## the gas-phase reaction ZrCp(NMe2)3 → Zr(NMe2)3 + Cp
CCSD(T)//PBE0-D3(BJ) results
remark: not checked against measurements
BDE at 298 K: 412.0 kJ mol⁻¹

## adsorbed O2 on Ir(111) with preadsorbed CH2CHCH2 at 1.9 per nm², 1.03 nm² surface supercell
r2SCAN+rVV10//rev-vdW-DF2 results
remark: the same calculation in rev-vdW-DF2 missed its lab check on clean surfaces
surface binding energy of the adsorbate, Eb (negative if bound): -1.71 eV
adsorption energy relative to that on the clean surface (positive = destabilized): -0.17 eV

## hexagonal lanthanum(III) oxide in P-3m1, #164, complex formed by interstitial H and a substitutional N impurity at the O site, charge 0, at a 6-fold site of O, C3v symmetry, atom: the defect's N, with 1 H, 6 La and 5 O as neighbours
r2SCAN meta-GGA results
largest principal self-force constant with all other atoms frozen: 44.9 eV/Å²
middle eigenvalue of the on-site force-constant matrix with all other atoms held fixed: 3.75 eV/Å²
smallest eigenvalue of the on-site force-constant matrix with all other atoms held fixed: 3.70 eV/Å²

## nitrogen substituting for oxygen in amorphous InGaZnO4, O site originally coordinated by two Ga at 1.85 and 1.86 Å and one Zn at 2.11 Å
r2SCAN meta-GGA results
remark: a learned potential made the glass; not checked against measurements, and a related check on crystals missed; a single hole may be bound too weakly; one site in one model
Ec − ε(0/-1): 0.47 eV
ε(0/-1) − Ev: 0.78 eV

## bare W(110), MoOCl4 adsorbed on a full inhibitor layer of (dimethylamino)trimethylsilane (bound by SiMe3(NMe2) → SiC5H14N* + ½ H2; 2.0 per nm²), 1.48 nm² cell
r2SCAN+rVV10 results
remark: not checked against measurements; the inhibitors move aside, over an unknown barrier
E_ads of the molecule (negative = bound): -4.74 eV

## the gas-phase dissociative electron attachment e⁻ + InCl3(py) → InCl3⁻ + pyridine, py: pyridine
PBE0-D3(BJ)//ωB97X-D3(BJ) results
remark: not checked against measurements
0 K thermochemical threshold energy: -1.05 eV

## hydroxylated α-Al2O3(0001), with 15.3 bridging OH per nm², C atom (bonded to H and 2 C; one of 5 alike) of intact adsorbed MgCp2, coverage 0.73 per nm²
r2SCAN ΔSCF on r2SCAN+rVV10 geometries results
remark: not checked against measurements; partly dissociated, with a bond stretched by over 18%
ΔBE(C 1s) vs. C bonded to H, 2 C and Mg in MgCp2(g): -2.78 eV
initial-state part of the C 1s shift (relative to C bonded to H, 2 C and Mg in gaseous MgCp2): -1.77 eV
final-state (screening) part of the C 1s shift (relative to C bonded to H, 2 C and Mg in gaseous MgCp2): -1.01 eV

## gaseous ZrCpF⁻, quartet, anion of: (cyclopentadienyl)fluorozirconium
ωB97X-D3(BJ) results
remark: a ground state's spin is unsure
charge on the Zr atom from Hirshfeld population analysis (HPA): -0.04 e
cyclopentadienyl Hirshfeld charge q(Cp): -0.58 e
charge on the F atom from Hirshfeld population analysis (HPA): -0.38 e
integrated spin density on the Zr atom (Hirshfeld partitioning): 2.38
Hirshfeld spin population on the Cp ligand: 0.59
integrated spin density on the F atom (Hirshfeld partitioning): 0.02

## polar o-phase of Hf0.5Zr0.5O2 (Pca2₁), +2% biaxially strained (001) film, disorder represented by a single Hf16Zr16O64 SQS, concerted polarization flip, polar and spacer layers exchanging roles
r2SCAN meta-GGA results
remark: the same calculation in r2SCAN+rVV10 missed its lab check; real films switch at far lower fields
forward-switching intrinsic Ec, from the steepest gradient of the energy–polarization path: 31.1 MV/cm
intrinsic coercive field from the maximum slope of the switching path, backward: 30.0 MV/cm

## HBr on an otherwise clean Ru(0001) surface, not dissociated, surface concentration 0.99E14 cm-2
vdW-DF2 results
remark: at best metastable, as a reacted form is lower in r2SCAN+rVV10
shortest Br-Ru bond length between adsorbate and surface: 2.93 Å

## AuCu3-type YIn3 in Pm-3m, r2SCAN structure
r2SCAN + Boltzmann transport with a constant mean free path results
remark: this method missed its lab check
ordinary low-field Hall coefficient RH at 295 K (negative for electrons): -0.974 ×10⁻¹⁰ m³/C

## orthorhombic HfO2(100) on amorphous SiO2, model's 2 Hf atoms bonded to eight O in the orthorhombic HfO2 in a stack
PBEsol on HSE06 geometries results
remark: atoms' shifts narrowly missed their lab check; one small model of the interface; the frozen core made Hf's shifts 21% too large in test molecules
mean initial-state Hf 4f binding-energy shift (relative to the mean line inside the orthorhombic HfO2): 0.31 eV
lowest initial-state Hf 4f binding-energy shift (relative to the mean line inside the orthorhombic HfO2): 0.31 eV
highest initial-state Hf 4f binding-energy shift (relative to the mean line inside the orthorhombic HfO2): 0.31 eV

## isolated neutral H–Bi atom pair, zero of energy at infinitely separated atoms, lowest electronic state obtained
scalar-relativistic r2SCAN results
remark: not checked against measurements
two-body interaction energy at 0.07 Å separation: 8886.4 eV
two-body interaction energy at 0.1 Å separation: 5055.3 eV
two-body interaction energy at 0.125 Å separation: 3445.1 eV
two-body interaction energy at 0.15 Å separation: 2452.9 eV
two-body interaction energy at 0.2 Å separation: 1370.0 eV
two-body interaction energy at 0.25 Å separation: 851.6 eV

## interstitial F at the metastable form of the Σ5 (310)[001] symmetric tilt grain boundary in θ-CuAl2, one solute atom per 0.91 nm²
r2SCAN meta-GGA results
remark: not checked against measurements
segregation energy for the energetically preferred site, interstitial solute in bulk CuAl2 as reference (negative = stable segregation): -0.78 eV

## diamond cubic Si in Fd-3m, vanadium (V, which isn't a vacancy) on Si's site, charge -1, spin 1, about Td symmetry, nucleus: V with 4 Si at 2.44 to 2.45 Å, part of the defect and with the most spin
r2SCAN on HSE06 geometries results
N↑ − N↓ in the atom's Voronoi cell: 2.055 electrons

## anation of [Al(H2O)6]³⁺ by C3H6NO2⁻ in aqueous medium to yield [Al(C3H7NO2)(OH)(H2O)4]²⁺ and H2O, ligand, in any protonation state: β-alaninate
ωB97M-V/SMD//B3LYP-D4 with 12 explicit outer waters results
remark: this method missed its lab check; the method's mean absolute error on like measurements is 1.8 log units
log K for binding at 25 °C: 5.3
ΔrG° at 25 °C: -30.5 kJ mol⁻¹